We ran HSE06 on a (101) slab of In2Ti4Hf2C (I4/mmm) (4.9 Å slab) (remark: doubtful: it includes the strain energy of another functional's geometry) and found that its surface energy is 1.7 J/m2.
We ran HSE12 on a (010) slab of CsCNSe (Pnma) (6.3 Å slab) (remark: doubtful: it includes the strain energy of another functional's geometry) and found that its surface energy is 0.1 J/m2.
When the (001) surface of Pd2Al (Pnma) (3.9 Å film) is calculated with HSE03 (remark: doubtful: it includes the strain energy of another functional's geometry), the surface energy is 1.7 J/m2.
When a (10-10) slab of Al3ZnSc3Ge2 (P-62m) (17.6 Å slab) is calculated with HSE06 (remark: doubtful: it includes the strain energy of another functional's geometry), the surface energy is 1.2 J/m2.
When a (110) slab of Ni4Pd4Pt (I4/mmm) (11.3 Å slab) is calculated with PBEsol, the surface energy is 2.0 J/m2.
We ran PET-MAD-S 1.6 (machine-learned potential) on a (11-20) slab of HgNaRbF6 (P312) (8.8 Å slab) and found that its surface energy is 0.3 J/m2.
When the (010) surface of Al2SSe2 (Imm2) (11.3 Å film) is calculated with HSE06, the surface energy is 0.6 J/m2.
We ran r²SCAN+SOC on a (010) slab of Ta3Zr2Ge4 (P21/c) (13.9 Å slab) (remark: doubtful: it includes the strain energy of another functional's geometry) and found that its surface energy is 2.2 J/m2.
When a (010) slab of RbSbF3Br (P-1) (13.6 Å slab) is calculated with r²SCAN+D4 (remark: doubtful: it includes the strain energy of another functional's geometry), the surface energy is 0.2 J/m2.
We ran r²SCAN+rVV10 on the (110) surface of BaPdS2 (Cmcm) (17.0 Å film) (remark: doubtful: it includes the strain energy of another functional's geometry) and found that its surface energy is 0.5 J/m2.
When the (11-20) surface of Al2BPAs2 (P3m1) (3.7 Å film) is calculated with LDA (remark: doubtful: it includes the strain energy of another functional's geometry), the surface energy is 0.5 J/m2.
We ran r²SCAN on the (11-20) surface of SrPdP (P-6m2) (10.2 Å film) and found that its surface energy is 1.1 J/m2.
When the (010) surface of V6Mo2Mn (C2/m) (4.3 Å film) is calculated with r²SCAN+rVV10, the surface energy is 3.2 J/m2.
We ran PET-OMat-S (machine-learned potential) on a (010) slab of SnRbCl3 (Amm2) (19.0 Å slab) (remark: doubtful: the cells may differ in a second way, such as a distortion that only some of them made, so their differences needn't come from the stated change) and found that its surface energy is 0.0 J/m2.
When a (110) slab of PbYb (P4/mmm) (12.5 Å slab) is calculated with HSE06 (remark: doubtful: it includes the strain energy of another functional's geometry), the surface energy is 0.5 J/m2.
When the (100) surface of Zn2Ga2Al3 (C2/m) (5.7 Å film) is calculated with HSE06 (remark: doubtful: it includes the strain energy of another functional's geometry), the surface energy is 0.8 J/m2.
We ran MACE-MPA-0 (machine-learned potential) on a (101) slab of PdRh2Ti3 (P4/mmm) (11.2 Å slab) and found that its surface energy is 2.0 J/m2.
We ran PET-OMat-S (machine-learned potential) on a (311) slab of L12 Ni3Pt (5.4 Å slab) and found that its surface energy is 2.3 J/m2.
When a (010) slab of InZr5 (Cmmm) (20.4 Å slab) is calculated with vdW-DF3-opt2 (remark: doubtful: it includes the strain energy of another functional's geometry), the surface energy is 1.9 J/m2.
We ran PET-OMat-S (machine-learned potential) on the (110) surface of VNi2Zn (P4/mmm) (9.0 Å film) and found that its surface energy is 2.2 J/m2.
We ran r²SCAN on the (11-20) surface of AgCuAl3 (P-3m1) (8.4 Å film) and found that its surface energy is 0.9 J/m2.
When a (11-20) slab of RhKF6 (R-3) (7.5 Å slab) is calculated with PBEsol, the surface energy is 0.1 J/m2.
When a (100) slab of Au7InGe2 (I4/mmm) (6.5 Å slab) is calculated with PBEsol (remark: doubtful: the cell's symmetry or starting geometry may have kept it from a lower structure), the surface energy is 0.8 J/m2.
When a (001) slab of Al4GaN5 (Immm) (21.7 Å slab) is calculated with HISS (remark: doubtful: it includes the strain energy of another functional's geometry), the surface energy is 3.6 J/m2.